First-principles data

- WSiC2 (P3m1): GGA-PBEsol DOS within ~0.2 eV of EF 0.269 states/eV per atom, average Fermi velocity 4.620 10⁵ m/s, isotropic shear modulus μ (Hill approximation) 111.0 GPa, polycrystalline Young's modulus (Hill) 287.7 GPa, second-order elastic constant C11 412.6 GPa, second-order elastic constant C12 136.2 GPa
- rhombohedral AgLiTa2O6 (R3, no. 146): SevenNet-l3i5 (machine-learned potential) second-order elastic constant C44 47.73 GPa, Hill-averaged Poisson ratio 0.278, longitudinal wave velocity of the polycrystalline aggregate 4.735 km s⁻¹, aggregate shear-wave velocity VS 2.627 km s⁻¹, elastic Debye temperature θD 381.7 K